Simulation summary

## amorphous Al2O3/InGaAs2 interface
r2SCAN results
remark: a learned potential made the glass; this method failed its lab check
insulator density: 3.015 g/cm³
insulator's optical permittivity: 2.713

## ZnSrSb2 [Pnma]
r2SCAN + SOC results
remark: The undoped crystal's own electrons and holes change the coefficient by 10 μV/K or more up to 10²⁰ per cm³ at 300 K, up to 10²⁰ at 600 K and up to 10²¹ at 900 K, and the second set's often at heavier doping and lower temperature too. Those values, of which some even have their sign reversed, hang on the overlap, and on giving electrons and holes the same relaxation time. r2SCAN can close a real gap
undoped Seebeck coefficient with scattering by density of states (300 K): -4 μV/K

## IrRhRuNb [Pmmm]
r2SCAN results
quadrupole coupling size (Ru): 19.6 MHz
highest NQR line (Ru): 5.56 MHz
field gradient Vzz (Ir): -3.74 ×10²¹ V/m²
field gradient's asymmetry (Ir): 0.20

## lanthanum dititanate (La2Ti2O7) [P21], O_{i}, in the growth that favours it most
r2SCAN with HSE06 band edges results
formation energy with Fermi level at valence band top (charge +3): -1.40 eV
formation energy with Fermi level at valence band top (charge +1): 0.83 eV

## Ca4SbAsO [I4mm]
r2SCAN + SOC results
undoped Seebeck coefficient (a, 600 K): -317 μV/K
undoped Seebeck coefficient (c, 600 K): -182 μV/K

## In2CuAsTe2 [I-4m2]
GW (G0W0 from HSE06) results
computed least direct gap: 0.78 eV

## TiNiPdAu [I-4m2], 197Au Mössbauer spectrum
r2SCAN results
quadrupole splitting (Au): -2.03 mm/s
field gradient Vzz (Au): -19.1 ×10²¹ V/m²
field gradient's asymmetry (Au): 0.00

## tetragonal Ga2AsP(001) [zincblende (100)]/tetragonal ZnSnP2(100) junction, lattice match 4
r2SCAN+rVV10 with HSE06 band edges results
remark: not checked against measurements
valence offset (film less substrate): 0.14 eV
conduction offset (film less substrate): 0.18 eV

## Ga2Ni9Ti [P4/mmm]
r2SCAN + SOC results
magnetic anisotropy constant: -0.060 MJ/m³
magnetic anisotropy energy: -0.0062 meV per magnetic atom

## OsBiCaO6 [P-31c], Mössbauer signal from 189Os nuclei
r2SCAN results
quadrupole coupling (Os): 10.08 mm/s
field gradient Vzz (Os): 14.1 ×10²¹ V/m²
field gradient's asymmetry (Os): 0.00

## Ba4AuSb2 [R-3m], 197Au Mössbauer spectrum
r2SCAN+rVV10 results
quadrupole splitting (Au): -0.23 mm/s
field gradient Vzz (Au): -2.21 ×10²¹ V/m²
field gradient's asymmetry (Au): 0.00

## IrScLa [Pnma]
r2SCAN results
field gradient Vzz (Ir): 44.0 ×10²¹ V/m²
field gradient's asymmetry (Ir): 0.13
quadrupole coupling size (Ir): 867 MHz
highest NQR line (Ir): 435 MHz

## IrRu3Sc4 [I4/mmm], Mössbauer signal from 193Ir nuclei
r2SCAN results
quadrupole splitting (Ir): 0.30 mm/s
field gradient Vzz (Ir): 1.95 ×10²¹ V/m²
field gradient's asymmetry (Ir): 0.00

## Bi2Sb2Te3Se3 [R3m]
HSE06 + SOC results
undoped conductivity over relaxation time (a, 900 K): 3.1 ×10¹⁸ per Ω m s
undoped conductivity over relaxation time (c, 300 K): 0.17 ×10¹⁸ per Ω m s
undoped conductivity over relaxation time (c, 600 K): 0.55 ×10¹⁸ per Ω m s
undoped conductivity over relaxation time (c, 900 K): 0.99 ×10¹⁸ per Ω m s

## La2AlGe [Amm2]
r2SCAN results
field gradient Vzz (Al): 1.61 ×10²¹ V/m²
field gradient's asymmetry (Al): 0.65
quadrupole coupling size (Al): 5.71 MHz
highest NQR line (Al): 1.60 MHz
field gradient Vzz (Ge): -3.45 ×10²¹ V/m²
field gradient's asymmetry (Ge): 0.63

## BiAuPd2 [P4/mmm]
r2SCAN results
field gradient Vzz (Au): 8.39 ×10²¹ V/m²
field gradient's asymmetry (Au): 0.00